[transition-state theory on rev-vdW-DF2//r2SCAN+rVV10 (no better than guessing on published processes)] pair of bare Pt(111) and, as its reference, amorphous SiO2 with 4.1 OH/nm², initial uptake of MoCl5 after the inhibitor acetylacetone (enol) (100 Pa; a layer with a one-molecule gap in each cell wherever it stays), precursor at 10 Pa (remark: this method missed its lab check on sticking probabilities; first steps on ideal surfaces, not a film's selectivity; one patch of a glass that a learned potential made; the slab has a lower form; this approach missed its lab check on selectivity; uptake on Pt(111) may be too high; uptake on SiO2 may be too low): log10 of the uptake rate on Pt(111) over that on SiO2 (250 °C) = 2.0